First-principles data

Compound  Case  Theory  Remark  Result
α-cristobalite SiO₂(101) surface with 4.9 Cl atoms per nm²  inhibitor layer of aniline (bound by aniline + Cl* → C6H6N* + HCl), 1.63 nm² supercell  HSE06-D3(BJ)//r²SCAN+rVV10  r2SCAN+rVV10 missed its lab check on layers' densities and losses; this layer may not form  differential reaction energy per molecule between coverages of 3.7 and 4.3 nm⁻² -0.13 eV; differential reaction energy per molecule between coverages of 4.3 and 4.9 nm⁻² -0.17 eV
bare TiN(100)  ordered monolayer of the carboxylic acid C3H6O2 (R-COOH → RCOO* + ½ H2, R = ethyl)  BEEF-vdW on rev-vdW-DF2 geometries  not checked against measurements; a small difference, which magnifies errors  ΔE_rxn per additional molecule for a coverage change from 3.20 to 3.74 nm⁻² (exothermic if negative) -2.2 eV; ΔE_rxn per additional molecule for a coverage change from 3.74 to 4.48 nm⁻² (exothermic if negative) -2.2 eV
Al₂O₃ (amorphous, bare surface)  inhibitor layer of aniline (bound by aniline → C6H6N* + H*), 1.11 nm² supercell  HSE06-D3(BJ)//r²SCAN+rVV10  r2SCAN+rVV10 missed its lab check on layers' densities and losses; one patch of a glass that a learned potential made  differential reaction energy per molecule between coverages of 0 and 0.9 nm⁻² -1.99 eV; differential reaction energy per molecule between coverages of 0.9 and 1.8 nm⁻² -1.38 eV; differential reaction energy per molecule between coverages of 1.8 and 2.7 nm⁻² -1.41 eV; differential reaction energy per molecule between coverages of 2.7 and 3.6 nm⁻² -0.91 eV
clean Mo(110)  ordered monolayer of the carboxylic acid C19H38O2 (R-COOH → RCOO* + ½ H2, R = octadecyl)  r²SCAN+rVV10 on rev-vdW-DF2 geometries  not checked against measurements; a small difference, which magnifies errors; at one density or more, a carboxylate has bent over, and binds through its carbon too  ΔE_rxn per additional molecule for a coverage change from 3.58 to 4.09 nm⁻² (exothermic if negative) -3.1 eV; ΔE_rxn per additional molecule for a coverage change from 4.09 to 4.77 nm⁻² (exothermic if negative) -3.1 eV
amorphous HfO₂ with 6.7 OH/nm²  inhibitor layer of hexamethyldisilazane (bound by SiMe3(NHSiMe3) + H* → SiC3H9* + SiC3H11N), 1.19 nm² supercell  ωB97M-V//r²SCAN+rVV10  r2SCAN+rVV10 missed its lab check on layers' densities and losses; one patch of a glass that a learned potential made; this layer may not form  differential reaction energy per molecule between coverages of 0 and 0.8 nm⁻² -0.84 eV; differential reaction energy per molecule between coverages of 0.8 and 1.7 nm⁻² -0.92 eV; differential reaction energy per molecule between coverages of 1.7 and 2.5 nm⁻² -0.55 eV; differential reaction energy per molecule between coverages of 2.5 and 3.3 nm⁻² -0.41 eV
clean Cu(100)  inhibitor layer of (dimethylamino)trimethylsilane (bound by SiMe3(NMe2) → SiC5H14N* + ½ H2), 1.01 nm² supercell  r²SCAN+rVV10  this method missed its lab check on layers' densities and losses; its electronic state is in doubt; the full layer is unfavourable at 200 °C and 100 Pa  differential reaction energy per molecule between coverages of 2 and 3 nm⁻² 1.09 eV
clean W(110)  inhibitor layer of FC6H4NH2 (bound by FC6H4NH2 → C6H5NF* + ½ H2), 1.48 nm² supercell  r²SCAN+rVV10  this method missed its lab check on layers' densities and losses  differential reaction energy per molecule between coverages of 0 and 0.7 nm⁻² -2.98 eV; differential reaction energy per molecule between coverages of 0.7 and 1.3 nm⁻² -3.29 eV; differential reaction energy per molecule between coverages of 1.3 and 2 nm⁻² -2.09 eV; differential reaction energy per molecule between coverages of 2 and 2.7 nm⁻² -2.34 eV; differential reaction energy per molecule between coverages of 2.7 and 3.4 nm⁻² -0.04 eV
Ru(0001)-(2×2)-O (0.25 ML, hcp sites)  inhibitor layer of aniline (bound by aniline → C6H6N* + ½ H2), 1.76 nm² supercell  rev-vdW-DF2//r²SCAN+rVV10  r2SCAN+rVV10 missed its lab check on layers' densities and losses  differential reaction energy per molecule between coverages of 3.4 and 4 nm⁻² -0.92 eV; differential reaction energy per molecule between coverages of 4 and 4.5 nm⁻² 1.35 eV
unfunctionalized Cu₂O(111)  ordered monolayer of the thiol C11H24OS (R-SH → RS* + H*, R = 11-hydroxyundecyl, H* on a surface anion)  BEEF-vdW on rev-vdW-DF2 geometries  not checked against measurements; a non-stoichiometric surface may be more stable; a small difference, which magnifies errors; at one density or more, the molecules pull a cation off the surface, and may etch it; at one density or more, includes a rearrangement of the surface  ΔE_rxn per additional molecule for a coverage change from 3.23 to 4.84 nm⁻² (exothermic if negative) -2.0 eV
pristine (1̄11) facet of monoclinic-phase ZrO₂  ordered monolayer of the amine C12H27N (R-NH2 → RNH2*, R = dodecyl)  rev-vdW-DF2  not checked against measurements; a small difference, which magnifies errors  ΔE_rxn per additional molecule for a coverage change from 2.25 to 4.51 nm⁻² (exothermic if negative) -1.5 eV